{"formula": "Hf0.5Zr0.5O2:Zn (Pca2₁, 3.12% cation-site substitution, 1.56% of O sites vacant for charge balance)", "case": "+2% biaxial strain relative to the polar phase's (111) plane, lowest-energy orientation for this phase, one Zr16Hf15ZnO63 SQS cell", "xc": "HSE06 on r2SCAN+rVV10 geometries", "remark": "not checked against measurements", "relative energy with respect to the ferroelectric Pca2_1 film [meV per formula unit]": 0.0}
{"formula": "a-InZnO (In:Zn = 1:1)", "case": "In atom (bonded to 6 O at 2.11 to 2.30 Å), pristine, quenched model 6", "xc": "HSE06 on r2SCAN geometries", "remark": "such values missed their lab check, which had only other elements; a learned potential made the glass", "C_Q(¹¹⁵In) [MHz]": 209}
{"formula": "hydroxylated m-HfO2(-111) (2.3 terminal OH nm⁻², 2.3 bridging OH nm⁻²)", "case": "reaction O-Ta(NtBu)(NEt2)2* + H2O → O-Ta(NtBu)(NEt2)(OH)* + HNEt2 (co-reactant's ligand exchange; following O-H* + Ta(NtBu)(NEt2)3 → O-Ta(NtBu)(NEt2)2* + HNEt2; the grafted Ta is bonded to two O of the surface), cell cross-section 1.31 nm² parallel to the surface", "xc": "transition-state theory on RPBE//r2SCAN+rVV10", "remark": "r2SCAN+rVV10 missed its lab check on barriers; a higher saddle may lie on the way; the barrier may be largely the molecule's release from another site", "log₁₀ of the first-order rate constant for reaction from the adsorbed state, in s⁻¹, at 400 °C": 7.9}
{"formula": "nitrogen vacancy with an added hydrogen atom near the interface of Si3N4 deposited on the polar faces of Al0.25Ga0.75N", "case": "within Al0.25Ga0.75N at 1.4 Å from interface 1, formed by Si3N4 and the metal-polar (0001) surface of Al0.25Ga0.75N", "xc": "HISS", "remark": "one site in one model; shallow levels aren't counted; the passivant doesn't stay bonded at the defect; its depth differs with its charge", "thermodynamically stable charge state for EF at the Al0.25Ga0.75N valence band maximum [e]": 4, "q (EF at Al0.25Ga0.75N CBM) [e]": 0.00}
{"formula": "Cl diffusion along the coincidence interface of Ir(111) with bcc Ta(110)", "case": "matched at 6:5 surface cells, rotated by 19.5°, Ta strained by 0.8% and -1.3%", "xc": "GGA-PBEsol", "remark": "the same calculation in r2SCAN missed its lab check; an idealized interface; metastable, as the host can rebuild around the defect", "Ea along [-101], with any defect formation energy included [eV]": 2.84, "Ea along [1-21], with any defect formation energy included [eV]": 3.17, "activation energy in the easiest direction minus the bulk value [eV]": -0.62, "activation energy of the triple product sδD_gb minus that of bulk diffusion (easiest direction) [eV]": -2.25}
{"formula": "amorphous HfO2 on single-layer WS2", "case": "Hf atom (bonded to 6 O at 2.00 to 2.43 Å and 1 Cl at 2.44 Å; bonded to the added Cl; 2.6 Å into the amorphous HfO2 from the interface) at an O dangling bond (backed by two Hf) with Cl in place of the O (charge 0; 1.0 Å into the amorphous HfO2 from the interface) in a stack", "xc": "r2SCAN ΔSCF on HSE06+D3(BJ) geometries", "remark": "atoms' shifts narrowly missed their lab check; one small model of the interface; the frozen core made Hf's shifts 21% too large in test molecules", "Hf 4f chemical shift from the average binding energy in the bulk-like region of the amorphous HfO2 in the absence of the defect [eV]": -0.29}
{"formula": "vacant Al site near the interface of SiO2 on both polar faces of Al0.25Ga0.75N", "case": "site 3.1 Å inside Al0.25Ga0.75N from interface 1, where the metal face (0001) of Al0.25Ga0.75N meets SiO2, with 4 N nearest neighbours", "xc": "r²SCAN", "remark": "one site in one model; the defect moves or rebonds away from this site; not converged with the cell's size; the same calculation in HSE06 missed its lab check", "energy of the +3/0 transition level relative to the valence-band edge of Al0.25Ga0.75N [eV]": 0.23}
{"formula": "amorphous form of Ga2O3", "case": "Ga atom (bonded to 4 O; 3.96 Å from the defect) at an O vacancy holding two H (charge 0; as two H on metals; the missing O was bonded to 3 Ga; nearest metals Ga at 1.8 Å, Ga at 1.9 Å, Ga at 2.0 Å, Ga at 2.8 Å and Ga at 3.2 Å)", "xc": "LAK on r2SCAN geometries", "remark": "such values missed their lab check; a learned potential made the glass; the sign means little, as η is near 1", "⁷¹Ga quadrupolar coupling constant C_Q [MHz]": -8.7}
{"formula": "non-crystalline In–Ga–Zn oxide with [In]:[Ga]:[Zn] = 3:2:1", "case": "In atom (bonded to 6 O; 2.56 Å from the defect) at interstitial H (charge -1; as a hydroxyl; nearest metals In at 2.6 Å, In at 2.6 Å, Ga at 2.7 Å, In at 2.7 Å and Ga at 3.0 Å)", "xc": "HSE06 on r2SCAN geometries", "remark": "such values missed their lab check, which had only other elements; a learned potential made the glass; it may ionize in a larger cell; metals trap two of the electrons, and in HSE06 such forms are almost never as stable as charge +1", "C_Q(¹¹⁵In) [MHz]": -146}
{"formula": "the reaction AlH3(N(CH3)3)* → AlH2(N(CH3)3)* + H* on Al-terminated θ-CuAl2(001) precovered with 2.2 hfac per nm²", "case": "1.83 nm² cell, hfac: hexafluoroacetylacetonate", "xc": "harmonic transition-state theory on rev-vdW-DF2", "remark": "this method missed its lab check on clean surfaces' barriers; the surface itself rearranges; the layer rearranges into a lower form than its reference; the layer has a lower arrangement that the search missed; counts from the reactant's rearranged layer; the top may be too high, as its layer is in a higher form than the reactant's; the search may have missed a lower arrangement of the layer; may be too fast, as any rise to the separated fragments isn't counted", "base-10 logarithm of the forward reaction rate constant in s⁻¹ at 200 °C": 9.3, "base-10 logarithm of the forward reaction rate constant in s⁻¹ at 300 °C": 10.1, "base-10 logarithm of the forward reaction rate constant in s⁻¹ at 400 °C": 10.8}
{"formula": "IrO2", "sg": "P42/mnm", "case": "Si migration by the vacancy mechanism, on Ir's site, paired with a vacancy of Ir", "xc": "RPBE on r2SCAN geometries", "remark": "not checked against measurements; activation energies built on it missed their lab check", "activation energy for migration in three dimensions [eV]": 3.66, "maximum saddle-point energy of the dopant-moving jumps, with the lowest dopant–vacancy pair as zero [eV]": 2.08}
{"formula": "underdense amorphous InGaZnO4 of density 5.24 g/cm³", "case": "O atom (bonded to 4 In; 3.98 Å from the defect) at an O vacancy with one H 2.5 Å away (charge -1; as H on metal; the missing O was bonded to 2 In and 2 Zn; the metals nearest to the vacant site are In at 1.7 Å, Zn at 1.8 Å, In at 2.1 Å, Zn at 2.3 Å and Ga at 3.4 Å)", "xc": "r²SCAN", "remark": "such values missed their lab check; a learned potential made the glass; it may ionize in a larger cell; metals trap two of the electrons, and in HSE06 such forms are almost never as stable as charge +1", "¹⁷O quadrupolar coupling constant C_Q [MHz]": -2.33, "EFG asymmetry parameter η": 0.73}
{"formula": "0.25 ML O(hcp)/Ru(0001)-(2×2)", "case": "C atom (in CH3Zn; bonded to 3 H and Zn) of reacted ZnMe2 (split into CH3Zn (on Ru) and CH3 (on Ru)), adsorption density 0.99 nm⁻²", "xc": "r2SCAN ΔSCF on r2SCAN+rVV10 geometries", "remark": "its lab check passed, but had no case like this; other products may be lower", "C 1s BE (vs. EF, one-point calibration to experiment) [eV]": 282.85}
{"formula": "TaN(100) (cubic, clean, distorted)", "case": "surface Ta atom (bonded to 5 N, and to Cl of the adsorbate; 0.7 Å below the adsorbate-free surface's top heavy atom; one of 2 alike) beside intact adsorbed MoOCl4, adsorption density 0.65 nm⁻²", "xc": "r2SCAN+rVV10", "remark": "the thin slab distorts; the surface is metastable, as it has a lower form; partly dissociated, with a bond stretched by over 18%; at best metastable, as a reacted form is lower", "minimum bond distance r_min(Ta–N) [angstrom]": 2.12, "maximum Ta–N bond length [angstrom]": 2.27, "tantalum–chlorine bond distance to the adsorbate [angstrom]": 2.45}
{"formula": "bare W(110)", "case": "ordered monolayer of C6H6O (R-OH → RO* + ½ H2, R = phenyl), 4.04 molecules per nm², 2 per cell", "xc": "BEEF-vdW on rev-vdW-DF2 geometries", "remark": "this kind of calculation missed its lab check; such changes were mostly too negative; a ring has leant over, and binds through its carbons", "change in work function after coating (Δφ) [eV]": -1.08}
{"formula": "individual tantalum atom adsorbed on the (111) surface of gold under an equibiaxial compressive strain of 1.5%", "xc": "r2SCAN+rVV10", "remark": "the adatom is metastable, as it's lower once it enters or rearranges the surface", "d(ad–Au), shortest, most stable site [angstrom]": 2.50, "elevation above the unadsorbed surface's outermost atom at the energetically lowest site [angstrom]": 1.68, "Bader charge at the lowest-energy site [e]": 1.28, "absolute Hirshfeld spin moment of the adatom at its most stable site [Bohr magnetons]": 1.17}
{"formula": "pristine Ir(111)", "case": "ordered monolayer of the thiol C11H24OS (R-SH → RS* + ½ H2, R = 11-hydroxyundecyl)", "xc": "BEEF-vdW on rev-vdW-DF2 geometries", "remark": "not checked against measurements; a thicker slab probably binds a little more strongly; a small difference, which magnifies errors", "reaction energy ΔEr per molecule inserted into the monolayer (from 3.93 to 4.49 molecules/nm², negative if downhill) [eV]": -1.8, "reaction energy ΔEr per molecule inserted into the monolayer (from 4.49 to 5.24 molecules/nm², negative if downhill) [eV]": -0.2}
{"formula": "the aqueous cleavage of the Si-Si bond of SiH(OH)2-SiH3 (a cluster model of silicon) by acid hydrolysis with H3O⁺", "case": "3 further explicit waters, etchant at 1 mol/L, an alternative to the lowest path found, associative path", "xc": "DLPNO-CCSD(T)/CBS//B3LYP-D4 plus ωB97M-V/SMD solvation", "remark": "this method missed its lab check; probably too high, as the hydronium must stay beside the bond", "Gibbs free energy barrier at 25 °C (largest rise from the reactants or any preceding minimum) [kJ mol⁻¹]": 162.3}
{"formula": "the reaction SiCl4* → SiCl3* + Cl* on Ni/Si-terminated NiSi(111) precovered with 2.6 PF3 per nm²", "case": "1.16 nm² cell", "xc": "harmonic transition-state theory on RPBE//rev-vdW-DF2", "remark": "may be too fast, as any rise to the separated fragments isn't counted; the reactant is unbound in this method, so this means little", "base-10 logarithm of the forward reaction rate constant in s⁻¹ at 200 °C": -4.5, "base-10 logarithm of the forward reaction rate constant in s⁻¹ at 300 °C": -1.7, "base-10 logarithm of the forward reaction rate constant in s⁻¹ at 400 °C": 0.3}
{"formula": "hexagonal La2O3", "sg": "#164", "case": "Sn substituting for La, N↑ − N↓ equivalent to 1 μB at q = 0 and 0 μB at q = -1", "xc": "DD-r2SCAN", "remark": "one charge is never the lowest (negative U)", "generalized coordinate change ΔQ, charge states 0/-1 [amu^½ Å]": 2.84, "largest single-atom relaxation between charge states 0 and -1 [angstrom]": 0.18}
{"formula": "loss of one O atom from adsorbed MoOF4 to the Mo(110) surface, leaving MoF4* and O*, at a CO precoverage of 10.7 per nm²", "case": "1.12 nm² of surface per periodic cell", "xc": "r2SCAN+rVV10//rev-vdW-DF2", "remark": "the same calculation in rev-vdW-DF2 missed its lab check on clean surfaces' barriers; the barrier may be far too high, as the path may not begin at the reactant's lowest pose; the saddle has no imaginary mode on a rigid slab; any barrier to entering the layer is left out", "transition-state energy referenced to the vapor-phase reactant [eV]": -0.80}
{"formula": "fluorinated α-Al2O3(0001) with 15.3×10¹⁴ F/cm²", "case": "ligand transfer F* + AlCl2(CH3) → Cl* + AlFCl(CH3), which hands Cl to a top Al atom (originally bonded to 3 O and 3 F), simulation cell with a 1.37 nm² cross-section parallel to the surface", "xc": "HSE06-D3(BJ)//r2SCAN+rVV10", "remark": "not checked against measurements; a surface atom is also pulled from its site", "E(adsorbed products) − E(separated reactants) [eV]": 0.72}
{"formula": "Al5Mo", "sg": "#167", "case": "complex formed by O in an interstitial position and an Al-site vacancy, 18e-site Al vacancy", "xc": "LAK + defect scattering theory", "remark": "not checked against measurements", "average residual resistivity per at.% over crystal directions, dilute limit [μΩ cm per at.%]": 30.9}
{"formula": "α-Ge", "case": "Bi-vacancy complex, at the measured lattice, charge 0, spin 1/2, about Cs symmetry, nucleus: Ge with 3 Ge at 2.46 to 2.49 Å, 3.59 Å from the atom with the most spin", "xc": "HSE", "remark": "probably depends on the cell's size; sensitive to the k-mesh; rough, as it's sensitive to the k-mesh; the isotropic part lacks core polarization", "⁷³Ge principal hyperfine coupling constant of smallest magnitude [MHz]": 8.10, "intermediate-magnitude principal value of the ⁷³Ge hyperfine tensor [MHz]": 8.39, "largest-magnitude principal value of the ⁷³Ge hyperfine tensor [MHz]": 14.5}
{"formula": "Ta substituting for Al at the Σ5 (310)[001] symmetric tilt grain boundary in L12 Al3Sc", "case": "one solute atom per 1.06 nm²", "xc": "r²SCAN", "remark": "not checked against measurements", "segregation energy at the most stable site, relative to a substitutional site in bulk Al3Sc (negative = favorable segregation) [eV]": -1.51}
{"formula": "RuAl", "sg": "#221", "case": "Si_Al-O_i pair, CsCl structure type, 108-site supercell model, r = 3.36 Å, zero common host neighbors, O next to 2 Al", "xc": "r²SCAN", "closest O-Al contact [angstrom]": 1.80}
{"formula": "splitting of adsorbed H2 into 2 adsorbed hydrogen atoms on the rhodium (211) surface carrying 2.8 CH2CHCH2 species per square nanometer", "case": "1.07 nm² of surface per periodic cell", "xc": "optB88-vdW//rev-vdW-DF2", "remark": "the same calculation in rev-vdW-DF2 missed its lab check on clean surfaces' barriers; the barrier may be too high, as the path starts above the reactants' lowest state", "activation energy of the reverse reaction from the separately adsorbed products [eV]": 0.84, "transition-state energy referenced to the vapor-phase reactant [eV]": 0.10, "TS energy shift, covered minus clean surface, gas-referenced [eV]": 0.60}
{"formula": "OsAl", "sg": "#221", "case": "Mo diffusion via vacancies, Al-site substitutional–vacancy pair, vacancy also on the Al site", "xc": "r²SCAN", "remark": "not checked against measurements; in the lowest pair an atom of Os has filled the Al vacancy and left its own site empty", "solute–vacancy binding enthalpy at 0 K (positive when the pair is bound) [eV]": 0.08}
{"formula": "Ge dangling bond with mixed back-bonding (two Si, one Ge) near SiO2-covered relaxed Si0.75Ge0.25(001)", "case": "0.9 Å into the Si0.75Ge0.25 from interface 1, total charge 0, reaction: Ge• + HCl → Ge-Cl + H", "xc": "RPBE", "remark": "one path at one site in one model; the released atom ends up bonded, not free; an end point may not be fully relaxed; the path dips below its start; not checked against measurements", "formation energy of the initial state from the neutral dangling bond and gas-phase HCl [eV]": 1.56}
{"formula": "Si", "sg": "#227", "case": "vacancy-type Frank partial with interstitial Zr at its core,, Burgers vector 1/3⟨111⟩, line along ⟨110⟩, fault plane (111), core structure: 5/7 ring, with every atom fourfold, one defect per 15.4 Å of line", "xc": "r²SCAN", "nearest-neighbor distance of Zr at the dislocation core, charge state 0 [angstrom]": 2.58, "Löwdin atomic charge of Zr at the dislocation core (defect charge state 0) [e]": 0.50, "lowest-energy site to core center distance (q = 0) [angstrom]": 1.6, "percentage excess in Voronoi volume, in the pristine core, at its preferred site in charge state 0 [%]": 1.1}
{"formula": "SiO2(101) surface in the α-cristobalite phase with a silanol number of 4.9 OH/nm² (single silanols)", "case": "etch step (*NH)SiF(CH3)2 + HF(g) + NH3(g) → *NH2 + NH3(g) + SiF2(CH3)2(g) (HF breaking the last Si-N back bond, with NH3 as the proton's relay), computational cell spanning 1.63 nm² in the surface plane", "xc": "RPBE//r2SCAN+rVV10", "remark": "r2SCAN+rVV10 missed its lab check on barriers; a higher saddle may lie on the way", "transition-state energy minus the sum of the isolated reactant energies [eV]": -0.11, "reverse activation energy relative to the adsorbed products [eV]": 0.66}
{"formula": "decomposition of surface-bound Mo(CO)3 to surface-bound Mo(CO)2 and CO on silicon-terminated Mo5Si3(110)", "xc": "rev-vdW-DF2", "remark": "this method puts whole depositions too far uphill", "reaction energy relative to isolated adsorbed species, without coadsorbate interactions [eV]": -0.09}